Computed values

Formula & Space group & Case & Functional & Result & experiment \\
\hline
L10 NiFe & P4/mmm & under -4.5% of biaxial strain in the (001) plane & GGA-PBEsol & lattice parameter a 2.355 Å; lattice parameter c 3.690 Å & unstrained NiFe (tetrataenite, P4/mmm): a = 2.533, c = 3.582 Å (X-ray diffraction) \\
orthorhombic platinum silicide(0 1 0) slab & No. 62 & 7.3 Å thick & AM05 & electron work function 4.81 eV & PtSi (Pnma): work function 5.4 eV (300 K) \\
NaLiNb2O6 & R3 & neutral Li vacancy, 40-atom cell, from the pure elements & GGA-PBEsol & energy of formation 4.96 eV & - \\
Ge$_{2}$N$_{2}$O & No. 44 & - & GGA-PBE & average high-frequency dielectric constant 4.191; long-wavelength index of refraction (isotropic average) 2.047 & Ge2N2O (phase not stated): refractive index 1.8 (film, GeO2 layer nitrided by long ammonia anneal) \\
ZrCo$_{2}$ intermetallic & No. 227 & - & GGA-PBEsol & electronic density of states near the Fermi level (within about 0.4 eV) 1.242 states/eV per atom & - \\
TiNiSi (titanium nickel silicide) & No. 216 & - & GGA-PBEsol & lattice parameter a 5.516 Å; ρ 5.328 g/cm3; avg. NN distance r$_{NN}$ 2.389 Å; minimum nearest-neighbour distance 2.389 Å & - \\
TiMoS2Se2 & P3m1 & Sb substituting for Se (next to 3 Ti), 1 in 8 & rev-vdW-DF2 & ΔE$_{sub}$ 1.32 eV & - \\
Sn$_{2}$S$_{3}$Se & No. 44 & V$_{\mathrm{Sn}}^{0}$ (next to 5 S and 1 Se), 24-atom simulation cell & HSE06@PBE & computed largest energy gap near the Fermi level 0.775 eV; computed electronic gap between occupied and empty levels 0.775 eV & - \\